First-principles data

Within vdW-DF-C09, Mo on the Si site in thortveitite-type yttrium disilicate (1 in 6) is found to have a M_tot per cell of 2 μ_B and a highest spin moment of any atom of 1.434 μ_B. Se on the B site in low-pressure magnesium boron nitride (1 in 8) was studied in LDA, where its M_tot per cell equals 1 μ_B and its highest spin moment of any atom equals 0.396 μ_B. Fe₂Cs₂TeI₇ in P1, No. 1 (far pair) was studied in TASK (remark: not the ground state), where its M_tot per cell equals 18 μ_B and its highest spin moment of any atom equals 3.778 μ_B. Sb on the Te site in TaK₃SeTe₃ in R3m, No. 160 (1 in 12) was studied in r²SCAN, where its M_tot per cell equals 1 μ_B and its highest spin moment of any atom equals 0.314 μ_B. Within AM05+U, Cu on the Sn site (4-fold site) in Sn₂CdMg₃O₆ in Pm, No. 6 (1 in 4) is found to have a M_tot per cell of 1 μ_B and a highest spin moment of any atom of 0.566 μ_B. As substituting for Se in RbFeSe2 in C2/c (1 in 16) was studied in LDA, where its M_tot per cell equals 0.983 μ_B and its highest spin moment of any atom equals 3.266 μ_B. Within HSE, Nb substituting for Mo in CsVMo2O8 in P-3 (1 in 6) is found to have a M_tot per cell of 5 μ_B and a highest spin moment of any atom of 1.548 μ_B. Within HSE, F on the C site in HfCrCN in P4/mmm, No. 123 (1 in 8) is found to have a M_tot per cell of 0.331 μ_B and a highest spin moment of any atom of 3.338 μ_B. Li on the Mg site (site 2 of 2) in ZnMg₃O₄ in C2/c, No. 15 (1 in 12) was studied in r²SCAN (remark: doubtful: the moment doesn't fit the electron count, so bands are partly filled on this k-mesh), where its M_tot per cell equals 0.819 μ_B and its highest spin moment of any atom equals 0.149 μ_B. Ta on the Mo site in monoclinic zirconium molybdate in C2/c, No. 15 (1 in 8) was studied in GGA-PBEsol, where its M_tot per cell equals 1 μ_B and its highest spin moment of any atom equals 0.401 μ_B. Within r²SCAN+D3(BJ), a neutral Cl vacancy (site 4 of 6) in SbBrCl₃ in P1, No. 1 (30-atom cell) is found to have a M_tot per cell of 1 μ_B and a highest spin moment of any atom of 0.196 μ_B. Within r²SCAN, As on the O site (site 5 of 5) in B-type yttrium oxide (1 in 18) is found to have a M_tot per cell of 1 μ_B and a highest spin moment of any atom of 0.444 μ_B. A neutral Y vacancy (site 2 of 3) in Y6ScGaN8 in R-3m (48-atom cell) was studied in optPBE-vdW (remark: doubtful: the moment doesn't fit the electron count, so bands are partly filled on this k-mesh), where its M_tot per cell equals 2.255 μ_B and its highest spin moment of any atom equals 0.205 μ_B. Within r²SCAN+D4, a neutral Au vacancy in AuK₃Se₂ in R-3c, No. 167 (24-atom cell) is found to have a M_tot per cell of 1 μ_B and a highest spin moment of any atom of 0.415 μ_B. A neutral Bi-on-Sr antisite in SrBi2ZrO6 in R3 (40-atom cell) was studied in GGA-PBEsol, where its M_tot per cell equals 1 μ_B and its highest spin moment of any atom equals 0.159 μ_B. Within BEEF-vdW, a neutral Ca vacancy in PdCaO₃ in Cmcm, No. 63 (30-atom cell) is found to have a M_tot per cell of 2 μ_B and a highest spin moment of any atom of 0.258 μ_B.